Al2 Ca1 Mg2 Se6 (space group P1); optPBE-vdW (remark: doubtful: the cell and its end members may not have kept one structure); Mg3Al2Se6–Ca3Al2Se6 mixing energy (R3 endmembers as reference) 21.69 meV per atom